First-principles data

compound; system; functional; remark; result
the reaction CHNH2* → CNH2* + H* on Hf/N-terminated HfN(100); -; harmonic transition-state theory on rev-vdW-DF2; "this method missed its lab check on barriers; the program warned about an electronic state"; "log₁₀ of the forward rate constant kf (s⁻¹) at 200 °C 1.8; log₁₀ of the forward rate constant kf (s⁻¹) at 300 °C 3.7; log₁₀ of the forward rate constant kf (s⁻¹) at 400 °C 5.1; lg(k_rev/s⁻¹) at 300 °C, site-normalised, unit coverages 6.2"
the reaction CCHCHCCCH2CC* + O* → CCHCHCCCHCC* + OH* on Ir(211); -; harmonic transition-state theory on RPBE//rev-vdW-DF2; -; "log10 of the forward rate constant in s⁻¹ at 200 °C, per site at unit coverages -11.9; log10 of the forward rate constant in s⁻¹ at 300 °C, per site at unit coverages -7.7; log10 of the forward rate constant in s⁻¹ at 400 °C, per site at unit coverages -4.8; lg(k_rev/s⁻¹) at 300 °C, site-normalised, unit coverages -3.5"
the reaction CH3F* → CH3* + F* on Ni/Si-terminated NiSi(111); -; harmonic transition-state theory on optB88-vdW//rev-vdW-DF2; "the same calculation in rev-vdW-DF2 missed its lab check on barriers; a structure isn't fully relaxed"; "log₁₀ of the forward rate constant kf (s⁻¹) at 200 °C 8.5; log₁₀ of the forward rate constant kf (s⁻¹) at 300 °C 9.1; log₁₀ of the forward rate constant kf (s⁻¹) at 400 °C 9.6; lg(k_rev/s⁻¹) at 300 °C, site-normalised, unit coverages -16.9; log10 of the probability of reaction per surface impingement from the gas at 300 °C -2.7"
F atom transfer from adsorbed SiCl₃F to the Si-terminated NbSi₂(101̄2) surface, leaving SiCl₃*; -; harmonic transition-state theory on RPBE//rev-vdW-DF2; "the saddle is mainly another motion than the bond's breaking; the reactant is unbound in this method, so this means little"; "log₁₀ of the forward rate constant kf (s⁻¹) at 200 °C 3.0; log₁₀ of the forward rate constant kf (s⁻¹) at 300 °C 4.5; log₁₀ of the forward rate constant kf (s⁻¹) at 400 °C 5.6"
MoO₂F* → MoO₂* + F* on Mo(110); -; harmonic transition-state theory on r2SCAN+rVV10//rev-vdW-DF2; the same calculation in rev-vdW-DF2 missed its lab check on barriers; "log₁₀ of the forward rate constant kf (s⁻¹) at 200 °C 5.2; log₁₀ of the forward rate constant kf (s⁻¹) at 300 °C 6.4; log₁₀ of the forward rate constant kf (s⁻¹) at 400 °C 7.2; lg(k_rev/s⁻¹) at 300 °C, site-normalised, unit coverages 7.1"
the reaction CN* → C* + N* on Ru(0001) precovered with 5.9 N per nm²; 1.02 nm² cell; harmonic transition-state theory on rev-vdW-DF2; this method missed its lab check on clean surfaces' barriers; "log₁₀ of the forward rate constant kf (s⁻¹) at 200 °C -11.1; log₁₀ of the forward rate constant kf (s⁻¹) at 300 °C -7.0; log₁₀ of the forward rate constant kf (s⁻¹) at 400 °C -4.1; lg(k_rev/s⁻¹) at 300 °C, site-normalised, unit coverages -1.9"
reaction CH₂C(C)CH₂* → CH₂CCH₂* + C* on Al-terminated θ-CuAl₂(001); -; harmonic transition-state theory on optB88-vdW//rev-vdW-DF2; "the same calculation in rev-vdW-DF2 missed its lab check on barriers; the surface itself rearranges; the saddle has no imaginary mode on a rigid slab; a much lower path may exist"; "log₁₀ of the forward rate constant kf (s⁻¹) at 200 °C -6.5; log₁₀ of the forward rate constant kf (s⁻¹) at 300 °C -3.0; log₁₀ of the forward rate constant kf (s⁻¹) at 400 °C -0.6"
CNH₂* dissociation to CNH* + H* on Si-terminated PtSi(011) (cell axes ordered b < a < c); -; harmonic transition-state theory on rev-vdW-DF2; "this method missed its lab check on barriers; the surface itself rearranges"; "log₁₀ of the forward rate constant kf (s⁻¹) at 200 °C 5.0; log₁₀ of the forward rate constant kf (s⁻¹) at 300 °C 6.5; log₁₀ of the forward rate constant kf (s⁻¹) at 400 °C 7.5"